Computed values

Calculations on the transition state of the gas-phase silylation IrH(CO)4 + SiH4 → Ir(SiH3)(CO)4 + H2 (singlet path) with ωB97X-D3(BJ) yield a magnitude of ν_imag of 1291 cm^-1, a bond length d_C–Si of the additional bond between the two reacting species of 2.90 Å, a Mayer bond order (MBO) of the additional C–Si bond linking the reactants of 0.13, a bond length d_H–Si of the additional bond between the two reacting species of 2.08 Å, a Mayer bond order (MBO) of the additional H–Si bond linking the reactants of 0.16 and a net charge of the first reactant fragment from Hirshfeld population analysis of 0.29 e.
Calculations on tetragonal CoCaSi (P4/nmm) (r2SCAN structure) with PBEsol + Boltzmann transport with a constant mean free path (remark: the same calculation in r2SCAN missed its lab check; without dispersion, so weakly bound layers or chains may lie too far apart) yield an apparent carrier density 1/(e·abs(⟨R_H⟩)) at 295 K of 2.72 ×10²² cm⁻³ and a Hall mobility per nm of mean free path at 295 K of 1.49 cm2/V·s.